Task: estimate the the RPA on parting layers (on PBEsol's orbitals, with r²SCAN+rVV10's spacing and relaxation) result for tetradymite (Bi2Te2S) (R-3m).
Answer: exfoliation energy by the RPA 18.3 meV/Å²

Q: What does the RPA on parting layers (on PBEsol's orbitals, with r²SCAN+D4's spacing and relaxation) give for trigonal AgScP2Se6 (P-31c, #163)?
A: The exfoliation energy by the RPA is 15.0 meV/Å².